DFT results

Formula; System; Functional; Remark; Enthalpy at 298 K with respect to the infinitely separated reactants [kJ/mol]
product adduct in the gas-phase ligand-exchange reaction of RuOF4 with Al(C2H5)3 to give RuO(C2H5)F3 and Al(C2H5)2F; singlet state; PW6B95-D3(BJ)//ωB97X-D3(BJ); not checked against measurements; -364.5